DFT results

When GeS2 (space group Ibam) is calculated with r2SCAN+rVV10 with independent particles and HSE06's gap, at long wavelengths, the static birefringence Δn (IPA) is 0.284 and the independent-particle refractive index in the long-wavelength limit is 2.20. Measurements on GeS2 (amorphous) find a refractive index of 2.2 (at 589 nm).
When Cs2NiP2 (space group Cmcm) is calculated with r2SCAN with independent particles and r2SCAN's gap, at long wavelengths, the static birefringence Δn (IPA) is 0.539 and the independent-particle refractive index in the long-wavelength limit is 2.88.
When Hg2TaOF4 (space group P-1) is calculated with r2SCAN+rVV10 with independent particles and HSE06's gap, at long wavelengths, the static birefringence Δn (IPA) is 1.072 and the independent-particle refractive index in the long-wavelength limit is 2.32.
When Cu6W5S10Br6 (space group Cm) is calculated with r2SCAN+rVV10 with independent particles and HSE06's gap, at long wavelengths, the static birefringence Δn (IPA) is 0.354 and the independent-particle refractive index in the long-wavelength limit is 2.67.
We ran r2SCAN+rVV10 with independent particles and HSE06's gap, at long wavelengths on K3Cu3Sb2 (space group R-3m) and found that its static birefringence Δn (IPA) is 0.049 and its independent-particle refractive index in the long-wavelength limit is 2.82.
We ran r2SCAN+rVV10 with independent particles and HSE06's gap, at long wavelengths on KCuCO3 (space group P21/m) and found that its static birefringence Δn (IPA) is 0.250 and its independent-particle refractive index in the long-wavelength limit is 1.79.
We ran r2SCAN+rVV10 with independent particles and HSE06's gap, at long wavelengths on InTe (space group P63/mmc) and found that its static birefringence Δn (IPA) is 0.149 and its independent-particle refractive index in the long-wavelength limit is 3.03.
We ran r2SCAN with independent particles and r2SCAN's gap, at long wavelengths on Ba2Zn2As2O (space group P-6m2) and found that its static birefringence Δn (IPA) is 0.593 and its independent-particle refractive index in the long-wavelength limit is 3.13.
When YOBr2 (space group C2/m) is calculated with r2SCAN+rVV10 with independent particles and HSE06's gap, at long wavelengths, the static birefringence Δn (IPA) is 0.363 and the independent-particle refractive index in the long-wavelength limit is 1.99.
When RaTeI (space group P21/c) is calculated with r2SCAN+rVV10 with independent particles and HSE06's gap, at long wavelengths, the static birefringence Δn (IPA) is 0.776 and the independent-particle refractive index in the long-wavelength limit is 2.67.
When Cs2Ag3I7 (space group Pm) is calculated with r2SCAN+rVV10 with independent particles and HSE06's gap, at long wavelengths, the static birefringence Δn (IPA) is 0.688 and the independent-particle refractive index in the long-wavelength limit is 2.23.
We ran r2SCAN with independent particles and HSE06's gap, at long wavelengths on HgCdTi2O6 (space group Pmn21) and found that its static birefringence Δn (IPA) is 0.005 and its independent-particle refractive index in the long-wavelength limit is 2.44.
We ran r2SCAN+rVV10 with independent particles and G0W0's gap, at long wavelengths on NaReP2 (space group P63/mmc) and found that its static birefringence Δn (IPA) is 0.828 and its independent-particle refractive index in the long-wavelength limit is 3.62.
When RbBrCl4 (space group C2/m) is calculated with r2SCAN+rVV10 with independent particles and HSE06's gap, at long wavelengths, the static birefringence Δn (IPA) is 0.645 and the independent-particle refractive index in the long-wavelength limit is 1.93.
When Ca3Sn12(BO3)10 (space group P-1) is calculated with r2SCAN with independent particles and HSE06's gap, at long wavelengths, the static birefringence Δn (IPA) is 0.095 and the independent-particle refractive index in the long-wavelength limit is 1.91.
We ran r2SCAN+rVV10 with independent particles and r2SCAN+rVV10's gap, at long wavelengths on demicheleite-(I) (BiSI) and found that its static birefringence Δn (IPA) is 0.417 and its independent-particle refractive index in the long-wavelength limit is 3.13.